## hydrolysis of the Si–N bond in the silicon nitride cluster model Si(NH2)(OH)2-NH2 by water in aqueous solution, model with 3 extra explicit waters, reacting associatively in pure water
ωB97M-V/C-PCM//B3LYP-D4 results
remark: this method missed its lab check; in ωB97M-V/SMD it lies below a neighboring minimum, so is no barrier from that side
G_rel of the 3rd TS (2 H transfers, T = 25 °C, separated reactants as reference): 53.7 kJ/mol

## HF-induced Si–Si bond scission in the silicon model cluster SiH2(OH)–Si(OH)3 in the aqueous phase, 3 additional explicit water molecules, 1 M etchant, associative mechanism
r2SCAN-D4/SMD//B3LYP-D4 results
remark: this method missed its lab check; in ωB97M-V/SMD it lies below a neighboring minimum, so is no barrier from that side
G_rel of the 3rd TS (3 H transfers, T = 25 °C, separated reactants as reference): 59.9 kJ/mol